Computed values

Calculations on AlAs(001) covered by Pt$_{3}$Sn with r²SCAN with HSE06 band edges (remark: this method failed its lab check) yield a φ$_{Bn}$ of 1.01 eV and a φ$_{Bp}$ of 0.99 eV.
With r²SCAN+rVV10 with HSE06 band edges, we obtain for the rhombohedral Pt$_{3}$Te$_{4}$(0001)/orthorhombic SrZnO$_{2}$(001) contact (remark: this method failed a lab check: a barrier's change between two metals on one substrate) a φ$_{Bn}$ of 1.94 eV and a φ$_{Bp}$ of 1.92 eV.